Relaxed structures from a DFT study of P on In's site near the interface of pseudomorphic In0.5Ga0.5As on InP(001)

They can include metastable forms and reference structures, such as a clean host or a free molecule. Learned potentials proposed many of the starting structures, and made any amorphous part.

A periodic cell (As56Ga24In71P41, charge -2), relaxed in r2SCAN:
192
Lattice="11.8138 0 0 0 11.8138 0 0 0 35.5036" pbc="T T T"
As 4.369 1.566 0.762
As 10.277 1.565 0.761
As 1.529 4.334 0.763
As 7.435 4.334 0.761
As 4.369 7.472 0.761
As 10.276 7.473 0.762
As 1.528 10.241 0.761
As 7.435 10.241 0.762
In 5.906 -0.001 2.204
Ga 2.953 2.951 2.239
Ga 8.86 2.951 2.234
In -0.001 5.906 2.204
In 5.906 5.906 2.204
Ga 2.953 8.858 2.236
Ga 8.859 8.858 2.238
In -0.001 11.812 2.205
As 1.605 1.455 3.685
As 7.512 1.458 3.682
As 4.309 4.441 3.684
As 10.215 4.438 3.68
As 1.606 7.363 3.682
As 7.512 7.362 3.685
As 4.309 10.346 3.682
As 10.215 10.348 3.684
In 0.006 2.951 5.144
In 5.915 2.95 5.144
In 0.009 8.857 5.143
In 5.914 8.858 5.145
Ga 2.961 5.904 5.166
Ga 8.868 5.899 5.163
Ga 2.961 11.807 5.165
Ga 8.866 11.811 5.164
As 4.33 1.466 6.613
As 10.235 1.468 6.617
As 1.599 4.426 6.615
As 7.507 4.424 6.617
As 4.329 7.375 6.618
As 10.24 7.367 6.609
As 1.6 10.331 6.617
As 7.508 10.335 6.615
Ga 2.967 2.944 8.075
Ga 8.873 2.946 8.084
In 0.015 5.901 8.108
In 5.922 5.901 8.106
Ga 8.88 8.848 8.065
Ga 2.966 8.853 8.085
In 0.014 11.808 8.105
In 5.918 11.806 8.105
As 1.614 1.481 9.548
As 4.328 4.404 9.544
As 7.522 7.396 9.539
As 10.247 10.294 9.537
As 7.52 1.474 9.55
As 10.236 4.41 9.552
As 1.615 7.384 9.556
As 4.325 10.316 9.554
In 0.02 2.944 11.044
In 5.927 2.945 11.041
Ga 2.978 5.892 11.015
Ga 8.882 5.914 11.008
In 5.924 8.848 11.043
Ga 2.967 11.805 11.02
Ga 8.885 11.777 10.992
In 0.036 8.857 11.06
As 4.34 1.445 12.487
As 10.259 1.401 12.451
As 1.61 4.444 12.487
As 7.517 4.456 12.465
As 4.344 7.345 12.486
As 10.251 7.362 12.493
As 1.639 10.341 12.514
As 7.511 10.347 12.484
Ga 8.889 2.917 13.848
Ga 2.975 2.942 13.93
Ga 8.879 8.857 13.937
In 0.048 5.925 14.015
In 5.933 5.898 14.005
Ga 3.01 8.837 13.973
In 0.023 11.786 14.014
In 5.926 11.802 14.009
As 10.259 4.318 15.323
As 1.646 1.481 15.423
As 7.521 1.545 15.378
As 4.32 4.389 15.42
As 7.557 7.383 15.424
As 10.216 10.297 15.436
As 1.606 7.459 15.462
As 4.411 10.252 15.484
Ga 8.863 0.046 16.83
Ga 8.929 5.791 16.786
Ga 2.977 5.931 16.844
In 5.915 2.939 16.93
In 0.044 2.962 16.904
Ga 2.995 11.762 16.857
In 11.698 8.811 17.035
In 6.063 8.827 17.053
As 4.408 1.324 18.345
As 10.291 1.42 18.314
As 1.57 4.542 18.332
As 7.425 4.542 18.326
As 10.127 7.203 18.337
As 1.527 10.425 18.323
As 4.411 7.267 18.371
As 7.639 10.479 18.466
P 9.529 9.52 19.452
In 0.024 0.061 19.92
In 3.008 2.971 19.872
In 8.855 2.977 19.871
In 11.75 5.903 19.889
In 2.957 8.866 19.874
In 6.013 5.991 20.04
In 5.93 11.778 20.007
P 7.536 7.566 21.284
P 1.515 1.547 21.392
P 7.349 1.553 21.409
P 10.314 4.418 21.408
P 4.439 4.459 21.387
P 1.413 7.423 21.351
P 4.433 10.28 21.427
P 10.272 10.493 21.366
In 2.909 5.934 22.82
In 8.747 5.955 22.784
In 5.953 8.744 22.831
In 11.692 8.879 22.794
In 2.939 11.809 22.838
In 8.782 0.053 22.9
In 5.865 2.994 22.899
In 11.796 2.959 22.868
P 1.454 4.454 24.339
P 4.381 7.384 24.344
P 10.283 7.375 24.317
P 1.409 10.338 24.291
P 7.327 10.335 24.345
P 4.398 1.473 24.351
P 10.31 1.499 24.366
P 7.369 4.449 24.363
In 11.788 0.001 25.798
In 2.924 2.966 25.804
In 8.836 2.975 25.829
In 5.867 5.915 25.804
In 11.776 5.93 25.79
In 2.896 8.873 25.778
In 8.836 8.873 25.789
In 5.874 11.811 25.817
P 1.448 1.481 27.291
P 7.357 1.477 27.302
P 4.404 4.433 27.301
P 10.319 4.454 27.305
P 1.443 7.392 27.292
P 7.354 7.395 27.286
P 4.381 10.338 27.289
P 10.314 10.341 27.294
In 5.873 8.866 28.75
In 2.924 0.007 28.764
In 8.837 0.001 28.764
In 5.883 2.956 28.764
In 11.789 2.961 28.759
In 2.924 5.915 28.759
In 8.831 5.925 28.763
In 11.787 8.865 28.763
P 10.312 1.487 30.247
P 1.461 4.425 30.249
P 7.369 4.427 30.247
P 4.402 7.394 30.246
P 7.362 10.328 30.245
P 4.402 1.486 30.251
P 10.308 7.398 30.254
P 1.459 10.332 30.251
In 5.89 0.003 31.699
In 11.795 0.005 31.701
In 2.936 2.958 31.74
In 8.843 2.958 31.738
In 5.888 5.912 31.698
In 11.795 5.911 31.699
In 2.936 8.865 31.739
In 8.839 8.867 31.741
P 1.458 1.455 33.204
P 7.364 1.454 33.202
P 4.424 4.455 33.203
P 10.33 4.454 33.204
P 1.457 7.361 33.203
P 7.363 7.361 33.204
P 4.424 10.36 33.204
P 10.328 10.362 33.205
In 2.943 0.001 34.708
In 8.849 0.002 34.708
In 5.897 2.955 34.655
In 11.804 2.955 34.657
In 2.943 5.908 34.707
In 8.849 5.908 34.707
In 5.896 8.862 34.657
In 11.802 8.862 34.655

A periodic cell (As56Ga24In71P41, charge -2), relaxed in r2SCAN:
192
Lattice="11.8138 0 0 0 11.8138 0 0 0 35.5036" pbc="T T T"
As 4.376 1.571 0.763
As 10.284 1.57 0.761
As 1.536 4.338 0.762
As 7.442 4.339 0.761
As 4.377 7.477 0.761
As 10.284 7.477 0.763
As 1.536 10.246 0.762
As 7.443 10.245 0.762
In 0 0 2.204
In 5.907 0 2.204
Ga 2.954 2.955 2.239
Ga 8.861 2.955 2.235
In 0.001 5.907 2.204
In 5.907 5.908 2.204
Ga 2.954 8.862 2.236
Ga 8.861 8.862 2.238
As 1.597 1.466 3.684
As 7.504 1.468 3.681
As 10.207 4.449 3.682
As 4.301 4.452 3.685
As 1.597 7.374 3.683
As 7.504 7.372 3.684
As 4.299 10.358 3.683
As 10.207 10.358 3.685
In 5.901 2.958 5.144
In 11.807 2.958 5.144
In 5.899 8.865 5.142
In 11.807 8.865 5.145
Ga 2.947 0.005 5.166
Ga 8.853 0.011 5.163
Ga 2.947 5.916 5.165
Ga 8.855 5.911 5.164
As 4.307 1.483 6.616
As 10.213 1.485 6.618
As 1.577 4.444 6.613
As 7.485 4.44 6.617
As 4.306 7.392 6.618
As 10.212 7.389 6.615
As 1.576 10.348 6.618
As 7.48 10.356 6.609
In 5.891 0.009 8.107
In 11.798 0.008 8.106
Ga 2.94 2.966 8.076
Ga 8.847 2.964 8.084
In 5.893 5.915 8.104
In 11.802 5.917 8.104
Ga 2.94 8.871 8.084
Ga 8.842 8.877 8.066
As 1.577 1.505 9.544
As 4.291 4.431 9.549
As 7.471 7.43 9.538
As 10.197 10.329 9.541
As 7.484 1.5 9.552
As 10.199 4.436 9.551
As 1.58 7.407 9.554
As 4.29 10.34 9.556
Ga 2.928 0.02 11.016
Ga 8.838 -0.001 11.008
In 5.886 2.967 11.042
In 11.793 2.966 11.041
Ga 2.939 5.921 11.021
Ga 8.836 5.95 10.993
In 11.796 8.877 11.043
In 5.87 8.869 11.061
As 7.46 4.512 12.45
As 4.295 1.47 12.487
As 10.202 1.457 12.467
As 1.565 4.468 12.487
As 4.266 7.385 12.515
As 10.208 7.38 12.486
As 1.561 10.38 12.486
As 7.468 10.364 12.493
Ga 8.832 3 13.847
Ga 2.929 2.97 13.93
Ga 8.841 8.871 13.939
In 11.784 0.011 14.006
In 5.882 5.939 14.014
In 11.794 5.925 14.009
Ga 2.894 8.888 13.973
In 5.857 11.802 14.012
As 7.459 1.599 15.318
As 1.584 1.522 15.42
As 4.259 4.431 15.423
As 10.198 4.368 15.379
As 7.501 7.429 15.437
As 10.159 10.344 15.428
As 1.494 7.474 15.486
As 4.295 10.271 15.459
Ga 8.785 0.129 16.784
Ga 8.852 5.865 16.83
Ga 2.924 11.795 16.845
In 5.859 2.948 16.904
In 11.804 2.972 16.931
Ga 2.913 5.965 16.858
In 6.015 8.92 17.028
In 11.651 8.895 17.057
As 4.333 1.368 18.332
As 10.294 1.369 18.326
As 7.427 4.488 18.314
As 1.5 4.585 18.345
As 4.382 7.301 18.323
As 7.586 10.527 18.327
As 1.494 10.454 18.371
As 10.081 7.235 18.471
P 8.207 8.211 19.471
In 5.969 0.009 19.886
In 2.897 2.938 19.872
In 8.865 2.933 19.872
In 5.879 5.845 19.92
In 2.951 8.858 19.875
In 11.794 5.941 20.01
In 11.704 11.729 20.038
P 10.178 10.149 21.279
P 4.496 10.299 21.35
P 1.465 1.446 21.385
P 7.406 1.49 21.407
P 4.391 4.36 21.394
P 10.372 4.354 21.412
P 7.451 7.22 21.366
P 1.475 7.442 21.427
In 2.966 5.911 22.84
In 6.03 8.839 22.792
In 11.765 8.974 22.829
In 2.997 11.785 22.819
In 8.97 11.763 22.781
In 0.041 2.909 22.9
In 5.924 2.946 22.869
In 8.938 5.849 22.906
P 4.451 1.45 24.338
P 4.498 7.381 24.29
P 10.393 7.383 24.347
P 1.523 10.334 24.342
P 7.437 10.342 24.316
P 10.35 1.453 24.361
P 1.508 4.431 24.35
P 7.409 4.403 24.369
In 2.982 2.938 25.805
In 8.885 2.926 25.83
In 0.032 5.906 25.818
In 5.931 5.904 25.799
In 3.009 8.845 25.776
In 8.884 8.845 25.791
In 0.038 11.803 25.804
In 5.943 11.787 25.789
P 7.4 1.447 27.305
P 1.501 1.47 27.301
P 4.457 4.423 27.291
P 10.363 4.425 27.301
P 1.525 7.379 27.288
P 7.405 7.377 27.293
P 4.461 10.325 27.291
P 10.366 10.323 27.288
In 0.032 8.85 28.75
In 0.022 2.946 28.765
In 5.93 2.942 28.758
In 2.981 5.896 28.765
In 8.882 5.902 28.763
In 5.931 8.851 28.762
In 2.981 11.801 28.758
In 8.888 11.791 28.765
P 4.443 1.478 30.248
P 10.35 1.476 30.248
P 7.407 4.415 30.246
P 10.356 7.388 30.243
P 1.503 10.322 30.245
P 1.502 4.417 30.251
P 4.446 7.385 30.251
P 7.409 10.318 30.254
In 2.971 2.945 31.74
In 8.876 2.946 31.738
In 0.017 5.901 31.699
In 5.926 5.899 31.701
In 2.97 8.853 31.739
In 8.882 8.851 31.74
In 0.019 11.806 31.698
In 5.925 11.807 31.699
P 1.483 1.45 33.204
P 7.389 1.451 33.204
P 4.448 4.45 33.204
P 10.355 4.45 33.202
P 1.482 7.358 33.204
P 7.392 7.356 33.204
P 4.449 10.357 33.203
P 10.357 10.357 33.204
In 0.009 2.949 34.655
In 5.915 2.949 34.657
In 2.963 5.903 34.707
In 8.871 5.902 34.709
In 0.009 8.856 34.657
In 5.917 8.856 34.655
In 2.963 11.81 34.708
In 8.87 11.81 34.707

A periodic cell (As56Ga24In71P41, charge -2), relaxed in r2SCAN:
192
Lattice="11.8138 0 0 0 11.8138 0 0 0 35.5036" pbc="T T T"
As 4.376 1.567 0.765
As 10.283 1.567 0.763
As 1.535 4.335 0.763
As 7.442 4.334 0.765
As 4.377 7.475 0.762
As 10.284 7.473 0.766
As 1.536 10.241 0.765
As 7.441 10.242 0.764
Ga 2.953 2.948 2.239
Ga 8.86 2.946 2.238
In 0 5.899 2.207
In 5.905 5.901 2.204
Ga 2.954 8.854 2.239
Ga 8.859 8.854 2.239
In 5.905 11.807 2.207
In 11.812 11.807 2.205
As 1.6 1.453 3.682
As 7.509 1.452 3.682
As 4.304 4.439 3.683
As 10.212 4.434 3.681
As 1.603 7.359 3.682
As 7.507 7.359 3.681
As 4.304 10.344 3.683
As 10.21 10.345 3.683
In 5.904 2.942 5.141
In 11.81 2.941 5.143
In 5.904 8.849 5.141
In 11.811 8.849 5.141
Ga 2.951 5.897 5.166
Ga 8.857 5.892 5.159
Ga 2.949 11.802 5.162
Ga 8.857 11.803 5.165
As 4.314 1.461 6.607
As 10.222 1.461 6.614
As 1.585 4.42 6.611
As 7.494 4.419 6.611
As 4.316 7.37 6.614
As 10.223 7.362 6.604
As 1.585 10.326 6.611
As 7.492 10.325 6.611
Ga 2.948 2.936 8.071
Ga 8.854 2.937 8.078
In 5.904 5.891 8.1
In 11.807 5.891 8.099
Ga 2.948 8.846 8.078
Ga 8.856 8.835 8.064
In 5.897 11.797 8.098
In 11.806 11.794 8.101
As 1.591 1.47 9.539
As 7.494 1.468 9.539
As 4.306 4.398 9.535
As 10.212 4.401 9.543
As 1.589 7.378 9.541
As 7.499 7.381 9.541
As 4.302 10.311 9.546
As 10.214 10.287 9.531
In 5.899 2.936 11.033
In 11.806 2.931 11.034
Ga 2.948 5.886 10.998
Ga 8.855 5.891 11.01
In 0 8.842 11.045
In 5.898 8.842 11.037
Ga 2.941 11.797 11.014
Ga 8.847 11.767 10.985
As 10.221 1.394 12.434
As 4.307 1.441 12.477
As 1.589 4.428 12.468
As 7.487 4.432 12.469
As 4.301 7.344 12.467
As 10.223 7.343 12.482
As 1.586 10.34 12.491
As 7.477 10.342 12.48
Ga 2.944 2.934 13.93
Ga 8.851 2.878 13.858
Ga 2.956 8.84 13.94
Ga 8.849 8.841 13.923
In 0.009 5.884 13.992
In 5.894 5.899 13.981
In 5.879 11.794 14.007
In 11.79 11.784 14.003
As 10.237 4.274 15.314
As 1.592 1.486 15.415
As 7.488 1.503 15.398
As 4.295 4.387 15.41
As 1.591 7.41 15.424
As 7.491 7.399 15.389
As 4.311 10.266 15.447
As 10.175 10.298 15.414
Ga 8.94 5.836 16.69
In 0.014 2.942 16.944
In 5.893 2.942 16.928
Ga 2.957 5.904 16.858
In 11.709 8.776 16.934
Ga 8.728 11.745 16.878
Ga 2.927 11.78 16.859
In 6.044 8.958 16.99
As 4.364 1.339 18.335
As 10.228 1.359 18.3
As 7.481 4.543 18.274
As 4.402 7.331 18.296
As 10.06 7.268 18.257
As 1.469 10.395 18.328
As 1.524 4.563 18.359
As 7.725 10.244 18.519
In 6.02 11.724 19.811
In 2.975 2.974 19.873
In 8.858 2.965 19.872
In 11.676 6.019 19.861
In 6.057 6.057 19.882
In 2.953 8.862 19.876
In 11.687 11.743 19.941
P 9.403 8.482 20.613
P 4.51 4.503 21.336
P 4.451 10.352 21.348
P 1.436 1.474 21.356
P 7.331 1.524 21.359
P 10.342 4.428 21.377
P 1.432 7.421 21.36
P 7.559 7.549 21.474
P 10.235 10.315 21.598
In 2.958 0.015 22.811
In 2.965 5.945 22.786
In 8.79 0.124 22.907
In 0.01 2.973 22.852
In 5.898 2.999 22.855
In 8.895 5.911 22.877
In 0.011 8.861 22.92
In 5.918 8.94 22.869
P 4.425 1.495 24.324
P 1.505 4.464 24.316
P 4.452 7.398 24.315
P 10.352 1.521 24.376
P 7.397 4.428 24.367
P 10.354 7.377 24.392
P 1.53 10.358 24.364
P 7.378 10.39 24.389
In 0.022 0.011 25.802
In 5.89 0.039 25.833
In 2.957 2.974 25.796
In 8.871 2.978 25.848
In 0.032 5.911 25.827
In 5.914 5.918 25.797
In 2.998 8.877 25.814
In 8.869 8.878 25.818
P 1.485 1.497 27.298
P 7.389 1.491 27.321
P 4.436 4.446 27.294
P 10.359 4.451 27.323
P 1.507 7.399 27.301
P 7.382 7.397 27.298
P 4.444 10.356 27.325
P 10.353 10.357 27.299
In 2.953 0.017 28.774
In 8.868 0.005 28.775
In 0.011 2.96 28.777
In 5.91 2.973 28.771
In 2.966 5.916 28.775
In 8.867 5.929 28.77
In 0.014 8.87 28.759
In 5.921 8.872 28.778
P 4.43 1.498 30.256
P 10.339 1.491 30.259
P 1.493 4.431 30.26
P 7.397 4.438 30.254
P 4.435 7.4 30.259
P 10.344 7.407 30.253
P 1.486 10.339 30.255
P 7.402 10.335 30.265
In 0.004 0.004 31.709
In 5.911 0.008 31.704
In 8.864 2.961 31.744
In 0.005 5.914 31.704
In 5.914 5.915 31.71
In 2.958 8.867 31.745
In 2.96 2.961 31.751
In 8.872 8.866 31.751
P 1.476 1.457 33.209
P 7.382 1.459 33.207
P 4.444 4.459 33.211
P 10.348 4.459 33.207
P 1.475 7.365 33.208
P 7.387 7.365 33.211
P 4.441 10.366 33.208
P 10.351 10.365 33.215
In 2.955 0 34.713
In 8.861 0.001 34.712
In 0.001 2.954 34.659
In 5.909 2.953 34.661
In 2.955 5.908 34.712
In 8.863 5.906 34.714
In 0.003 8.859 34.663
In 5.91 8.861 34.659

A periodic cell (As56Ga24In71P41, charge -1, net moment 1 μB), relaxed in r2SCAN:
192
Lattice="11.8138 0 0 0 11.8138 0 0 0 35.5036" pbc="T T T"
As 4.37 1.566 0.764
As 10.276 1.566 0.763
As 1.528 4.333 0.764
As 7.434 4.333 0.763
As 4.369 7.472 0.763
As 10.276 7.473 0.764
As 1.527 10.24 0.763
As 7.435 10.24 0.764
Ga 2.952 2.951 2.24
Ga 8.859 2.951 2.237
In 5.905 5.906 2.204
In 11.812 5.906 2.204
Ga 2.952 8.858 2.238
Ga 8.859 8.858 2.239
In 5.905 11.812 2.204
In 11.812 11.812 2.204
As 1.603 1.456 3.687
As 7.511 1.457 3.686
As 4.306 4.444 3.687
As 10.213 4.442 3.685
As 1.605 7.363 3.686
As 7.51 7.363 3.687
As 4.307 10.35 3.686
As 10.213 10.351 3.687
In 0.004 2.953 5.143
In 5.912 2.952 5.142
In 0.006 8.859 5.141
In 5.912 8.86 5.144
Ga 8.865 -0.001 5.167
Ga 2.958 5.905 5.168
Ga 8.865 5.903 5.166
Ga 2.958 11.811 5.167
As 4.327 1.472 6.618
As 10.233 1.474 6.62
As 1.596 4.427 6.62
As 7.503 4.427 6.62
As 4.326 7.38 6.62
As 10.235 7.377 6.616
As 1.597 10.333 6.62
As 7.504 10.335 6.62
Ga 2.965 2.95 8.08
Ga 8.87 2.952 8.083
In 0.011 5.906 8.104
In 5.918 5.905 8.103
Ga 2.964 8.858 8.083
Ga 8.876 8.857 8.076
In 0.011 11.812 8.101
In 5.917 11.812 8.103
As 7.519 7.395 9.547
As 1.611 1.482 9.552
As 7.517 1.482 9.554
As 4.324 4.415 9.552
As 10.23 4.419 9.555
As 1.611 7.39 9.557
As 4.323 10.324 9.555
As 10.239 10.316 9.551
In 0.016 2.95 11.037
In 5.924 2.952 11.04
Ga 2.971 5.902 11.017
Ga 8.878 5.915 11.013
In 5.924 8.857 11.037
Ga 2.968 11.812 11.019
Ga 8.88 11.803 11.007
In 0.028 8.863 11.05
As 10.25 1.438 12.475
As 4.336 1.454 12.49
As 1.605 4.445 12.488
As 7.512 4.457 12.479
As 4.342 7.358 12.486
As 10.245 7.37 12.491
As 1.626 10.351 12.507
As 7.511 10.354 12.486
Ga 2.97 2.95 13.93
Ga 8.889 2.953 13.893
Ga 8.881 8.868 13.933
In 0.03 5.919 14
In 5.925 5.905 14.004
Ga 3.006 8.856 13.952
In 0.02 11.804 14.005
In 5.926 11.811 14.001
As 1.635 1.498 15.425
As 7.521 1.542 15.393
As 4.317 4.392 15.425
As 10.239 4.378 15.387
As 1.629 7.433 15.426
As 7.543 7.405 15.421
As 10.224 10.305 15.431
As 4.383 10.277 15.468
Ga 8.871 0.045 16.832
Ga 8.881 5.861 16.844
In 0.03 2.966 16.912
In 5.92 2.951 16.935
Ga 2.976 5.922 16.855
Ga 2.987 11.788 16.858
In 6 8.822 17.012
In 11.788 8.827 16.961
As 4.407 1.338 18.348
As 10.291 1.41 18.325
As 1.547 4.551 18.339
As 7.421 4.55 18.349
As 1.543 10.437 18.329
As 4.399 7.259 18.375
As 10.199 7.281 18.356
As 7.574 10.467 18.419
P 9.584 9.575 19.287
In 0.024 0.044 19.939
In 2.99 2.97 19.875
In 8.86 2.975 19.876
In 11.764 5.906 19.939
In 2.961 8.866 19.878
In 5.915 11.781 20.015
In 5.996 5.989 20.054
P 7.536 7.57 21.263
P 10.256 10.374 21.313
P 1.5 1.536 21.395
P 7.361 1.537 21.401
P 4.44 4.437 21.388
P 10.309 4.417 21.415
P 1.447 7.412 21.367
P 4.432 10.277 21.43
In 2.929 5.912 22.84
In 8.745 5.965 22.783
In 5.96 8.743 22.831
In 11.718 8.839 22.814
In 2.938 11.803 22.845
In 8.788 0.004 22.864
In 5.874 2.975 22.901
In 11.793 2.957 22.878
P 4.401 1.464 24.349
P 10.308 1.462 24.334
P 1.458 4.442 24.343
P 7.372 4.445 24.349
P 4.398 7.376 24.341
P 10.284 7.362 24.323
P 1.411 10.33 24.29
P 7.337 10.322 24.341
In 2.929 2.955 25.812
In 8.839 2.955 25.807
In 5.876 5.904 25.81
In 11.781 5.918 25.799
In 2.906 8.863 25.778
In 8.841 8.865 25.8
In 5.881 11.803 25.816
In 11.788 11.805 25.802
P 1.45 1.47 27.287
P 7.363 1.472 27.292
P 4.409 4.426 27.299
P 10.318 4.433 27.291
P 1.45 7.385 27.287
P 7.36 7.385 27.287
P 4.388 10.33 27.282
P 10.318 10.334 27.294
In 5.889 2.949 28.765
In 11.793 2.953 28.76
In 2.93 5.909 28.762
In 8.837 5.909 28.761
In 5.878 8.859 28.753
In 11.794 8.859 28.765
In 2.93 11.812 28.765
In 8.84 11.812 28.766
P 4.406 1.48 30.246
P 10.315 1.483 30.246
P 1.464 4.419 30.245
P 7.373 4.42 30.246
P 4.405 7.389 30.245
P 10.313 7.388 30.247
P 1.463 10.326 30.249
P 7.366 10.324 30.241
In 11.798 0 31.702
In 2.939 2.953 31.739
In 8.846 2.953 31.741
In 5.891 5.906 31.699
In 11.798 5.905 31.7
In 2.939 8.859 31.742
In 8.842 8.86 31.738
In 5.892 11.811 31.7
P 7.365 1.45 33.203
P 1.459 1.451 33.204
P 4.425 4.451 33.203
P 10.332 4.45 33.205
P 1.458 7.357 33.203
P 7.365 7.357 33.203
P 4.425 10.357 33.205
P 10.329 10.357 33.202
In 2.945 -0.001 34.709
In 5.898 2.953 34.656
In 11.806 2.953 34.657
In 2.945 5.905 34.709
In 8.851 5.906 34.709
In 5.899 8.859 34.657
In 11.804 8.86 34.655
In 8.851 11.812 34.709

A periodic cell (As56Ga24In71P41, charge -1, net moment 1 μB), relaxed in r2SCAN:
192
Lattice="11.8138 0 0 0 11.8138 0 0 0 35.5036" pbc="T T T"
As 4.375 1.574 0.764
As 10.283 1.574 0.763
As 1.534 4.34 0.764
As 7.441 4.341 0.763
As 4.377 7.481 0.763
As 10.283 7.481 0.764
As 1.535 10.248 0.763
As 7.442 10.247 0.763
In -0.001 0.002 2.205
In 5.906 0.002 2.204
Ga 2.953 2.957 2.24
Ga 8.859 2.957 2.237
In -0.001 5.909 2.204
In 5.906 5.909 2.204
Ga 2.953 8.864 2.238
Ga 8.859 8.863 2.239
As 1.598 1.464 3.687
As 7.505 1.465 3.685
As 4.301 4.451 3.687
As 10.208 4.451 3.686
As 1.598 7.372 3.686
As 7.505 7.371 3.687
As 4.3 10.358 3.686
As 10.208 10.358 3.687
In 5.901 2.956 5.143
In 11.807 2.956 5.142
In 5.9 8.863 5.141
In 11.807 8.863 5.144
Ga 2.947 0.004 5.168
Ga 8.854 0.005 5.166
Ga 2.947 5.912 5.167
Ga 8.854 5.909 5.168
As 4.31 1.481 6.621
As 10.216 1.481 6.62
As 1.579 4.437 6.618
As 7.487 4.434 6.62
As 4.309 7.389 6.62
As 10.215 7.387 6.62
As 1.579 10.342 6.62
As 7.484 10.345 6.616
In 5.895 0.002 8.105
In 11.802 0.004 8.103
Ga 2.942 2.959 8.08
Ga 8.85 2.957 8.084
In 5.896 5.91 8.102
In 11.803 5.91 8.103
Ga 2.942 8.864 8.084
Ga 8.844 8.865 8.077
As 10.202 10.327 9.547
As 1.583 1.494 9.552
As 7.49 1.49 9.555
As 4.296 4.426 9.553
As 10.204 4.427 9.555
As 1.584 7.398 9.556
As 7.482 7.407 9.552
As 4.296 10.332 9.557
Ga 2.936 0.006 11.017
In 5.891 2.959 11.037
In 11.797 2.956 11.04
Ga 2.94 5.911 11.02
Ga 8.841 5.921 11.008
In 11.796 8.866 11.037
Ga 8.844 11.808 11.013
In 5.879 8.86 11.051
As 4.303 1.464 12.487
As 10.21 1.451 12.479
As 1.571 4.455 12.49
As 7.471 4.471 12.475
As 4.282 7.372 12.508
As 10.21 7.369 12.487
As 1.565 10.364 12.487
As 7.477 10.352 12.492
Ga 2.937 2.959 13.929
Ga 8.834 2.957 13.893
Ga 8.841 8.854 13.934
In 11.796 0.004 14.005
In 5.888 5.919 14.005
In 11.795 5.911 14.002
Ga 2.901 8.866 13.953
In 5.877 11.804 14
As 1.591 1.517 15.426
As 7.482 1.532 15.386
As 4.272 4.412 15.425
As 10.2 4.367 15.393
As 7.497 7.418 15.433
As 4.278 10.29 15.426
As 10.178 10.318 15.423
As 1.523 7.445 15.469
Ga 8.837 0.049 16.845
Ga 8.85 5.863 16.834
In 5.876 2.942 16.912
In 11.801 2.958 16.936
Ga 2.92 5.935 16.858
Ga 2.931 11.8 16.855
In 5.933 8.897 16.961
In 11.718 8.899 17.015
As 4.359 1.358 18.339
As 10.299 1.358 18.349
As 7.43 4.497 18.325
As 1.502 4.57 18.348
As 4.365 7.285 18.328
As 10.148 7.251 18.423
As 7.522 10.442 18.356
As 1.508 10.462 18.375
P 8.134 8.14 19.289
In 5.956 0.003 19.937
In 2.916 2.938 19.876
In 8.861 2.932 19.876
In 5.881 5.863 19.937
In 2.946 8.855 19.878
In 11.808 5.938 20.017
In 11.723 11.732 20.054
P 7.465 7.343 21.312
P 10.184 10.15 21.262
P 1.467 1.469 21.388
P 7.411 1.49 21.415
P 4.406 4.371 21.395
P 10.361 4.369 21.401
P 1.475 7.444 21.431
P 4.461 10.31 21.366
In 2.968 5.917 22.846
In 6.003 8.882 22.812
In 11.759 8.977 22.831
In 2.978 11.808 22.839
In 8.975 11.754 22.782
In 0.033 2.931 22.902
In 5.927 2.95 22.879
In 8.934 5.901 22.864
P 4.448 1.464 24.342
P 10.347 1.461 24.348
P 1.505 4.442 24.348
P 7.412 4.444 24.334
P 4.496 7.391 24.288
P 10.383 7.398 24.341
P 1.508 10.344 24.341
P 7.436 10.358 24.322
In 0.029 0.002 25.81
In 2.976 2.951 25.812
In 8.88 2.951 25.807
In 0.024 5.916 25.816
In 5.932 5.915 25.801
In 2.999 8.857 25.777
In 8.878 8.854 25.8
In 5.938 11.802 25.799
P 1.496 1.48 27.299
P 7.401 1.473 27.291
P 4.455 4.436 27.287
P 10.356 4.434 27.292
P 1.517 7.39 27.282
P 7.401 7.386 27.294
P 4.455 10.334 27.287
P 10.359 10.335 27.287
In 0.015 2.956 28.764
In 5.925 2.953 28.759
In 2.974 5.907 28.764
In 8.878 5.907 28.765
In 0.026 8.86 28.752
In 5.924 8.861 28.765
In 2.975 11.81 28.761
In 8.881 11.81 28.761
P 4.44 1.486 30.244
P 10.345 1.486 30.246
P 1.498 4.426 30.246
P 7.403 4.423 30.246
P 4.44 7.393 30.249
P 10.352 7.395 30.241
P 1.498 10.33 30.245
P 7.405 10.331 30.247
In 0.012 0 31.698
In 5.92 0.001 31.7
In 2.965 2.953 31.739
In 8.871 2.953 31.741
In 0.012 5.908 31.7
In 5.919 5.906 31.702
In 2.965 8.86 31.741
In 8.876 8.86 31.738
P 1.479 1.456 33.202
P 7.386 1.456 33.204
P 4.444 4.455 33.203
P 10.352 4.456 33.202
P 1.479 7.363 33.205
P 7.388 7.363 33.202
P 4.445 10.363 33.203
P 10.353 10.363 33.203
In 2.959 0.002 34.709
In 8.867 0.001 34.709
In 0.006 2.954 34.656
In 5.912 2.954 34.657
In 2.959 5.908 34.709
In 8.867 5.908 34.709
In 0.005 8.861 34.657
In 5.914 8.861 34.655
